| Compound | System | Method | Remark | Result |
|---|---|---|---|---|
| non-crystalline In–Ga–Zn oxide with [In]:[Ga]:[Zn] = 10:1:1 | O atom (bonded to 3 In and 1 Ga; 2.96 Å from the defect) at interstitial H (charge -1; as a hydroxyl; nearest metals In at 2.6 Å, Ga at 2.6 Å, Ga at 2.8 Å, In at 2.8 Å and In at 3.1 Å) | r2SCAN | such values missed their lab check; a learned potential made the glass; it may ionize in a larger cell; metals trap two of the electrons, and in HSE06 such forms are almost never as stable as charge +1; includes a lasting rearrangement of the glass; the sign means little, as η is near 1 | ¹⁷O quadrupole coupling constant (C_Q) -1.56 MHz; quadrupolar asymmetry 0.90 |
| amorphous InGaZnO4 of low density (5.24 g/cm³) | O atom (bonded to 1 In, 1 Ga and 1 Zn at 1.81 to 2.08 Å), defect-free, quenched sample 8 | HSE06 on r²SCAN geometries | such values missed their lab check; a learned potential made the glass | ¹⁷O quadrupole coupling constant (C_Q) 5.45 MHz |
| non-crystalline In–Ga–Zn oxide with [In]:[Ga]:[Zn] = 1:3:2 | O atom (bonded to 3 Ga and 1 Zn; 3.43 Å from the defect) at an O vacancy holding one H (charge +1; as H on metal; the missing O was bonded to 2 Ga and 1 Zn; nearest metals Ga at 1.7 Å, Zn at 1.9 Å, Ga at 2.1 Å, Ga at 2.9 Å and In at 3.5 Å) | r2SCAN | such values missed their lab check; a learned potential made the glass | ¹⁷O quadrupole coupling constant (C_Q) -1.54 MHz; quadrupolar asymmetry 0.51 |
| a-InZnO (In:Zn = 1:2) | O atom (neighbours Zn at 2.09 Å (which has 4 O), In at 2.12 Å (5 O), Zn at 2.12 Å (4 O), In at 2.14 Å (6 O); 2.45 Å from the defect) at an O vacancy holding one H (charge +1; as H on metal; the missing O was bonded to 1 In and 2 Zn; nearest metals Zn at 1.9 Å, In at 2.0 Å, Zn at 2.0 Å, In at 3.2 Å and Zn at 3.3 Å) | r2SCAN | such values missed their lab check; a learned potential made the glass | ¹⁷O quadrupole coupling constant (C_Q) 2.01 MHz; quadrupolar asymmetry 0.81 |
| non-crystalline In–Ga–Zn oxide with [In]:[Ga]:[Zn] = 2:1:3 | O atom (bonded to 3 In and 1 Zn; 2.68 Å from the defect) at an O vacancy (charge 0; the missing O was bonded to 1 In and 2 Zn; nearest metals In at 1.2 Å, Zn at 2.3 Å, Zn at 2.4 Å, In at 3.0 Å and Zn at 3.1 Å) | HSE06 on r²SCAN geometries | such values missed their lab check; a learned potential made the glass; includes a lasting rearrangement of the glass | ¹⁷O quadrupole coupling constant (C_Q) 3.23 MHz |
| In2O3 with an amorphous structure | O atom (bonded to 4 In at 2.09 to 2.34 Å), defect-free, melt-quenched sample 1 | r2SCAN | such values missed their lab check; a learned potential made the glass | ¹⁷O quadrupole coupling constant (C_Q) 1.67 MHz; quadrupolar asymmetry 0.50 |
| a-InZnO (In:Zn = 1:3) | O atom (bonded to 2 In and 2 Zn; 3.17 Å from the defect) at an O vacancy holding two H (charge 0; as two H on metals; the missing O was bonded to 1 In and 3 Zn; nearest metals Zn at 2.1 Å, Zn at 2.1 Å, Zn at 2.3 Å, In at 2.3 Å and Zn at 3.2 Å) | r2SCAN | such values missed their lab check; a learned potential made the glass | ¹⁷O quadrupole coupling constant (C_Q) 1.74 MHz; quadrupolar asymmetry 0.69 |
| amorphous In-Ga-Zn oxide (In:Ga:Zn = 2:1:2) | O atom (bonded to 3 In and 1 Ga; 3.00 Å from the defect) at an O vacancy (charge +2; the missing O was bonded to 2 In, 1 Ga and 1 Zn; nearest metals Zn at 2.0 Å, Ga at 2.4 Å, In at 2.4 Å, In at 2.4 Å and Zn at 3.2 Å) | r2SCAN | such values missed their lab check; a learned potential made the glass; includes a lasting rearrangement of the glass | ¹⁷O quadrupole coupling constant (C_Q) -0.86 MHz; quadrupolar asymmetry 0.88 |